According to B3LYP-D4/C-PCM with no outer waters, the [Ti(HPO4)(OH)3(H2O)2]⁻ anion in water (distorted octahedral, singlet, ligand bound by 1 phosphoryl O, protonated at phosphoryl O; ligand, in any protonation state: phosphate) has a bond length from Ti to the ligand's phosphoryl O of 1.959 Å, a smallest Ti–O bond length to a hydroxido ligand of 1.848 Å, a longest Ti–O(hydroxide) bond length of 1.862 Å, a distance from Ti to the nearest coordinated water oxygen of 2.229 Å and a longest Ti–O(H2O) bond of 2.261 Å.